Computed values

compound; system; functional; length of the new Si-Cl bond in the product [Å]
Si(100)-(2×1), with one H on each dimer atom; reaction Si-H* + SiH3Cl → Si-Cl* + SiH4, 1.18 nm² cell; r2SCAN+rVV10; 2.08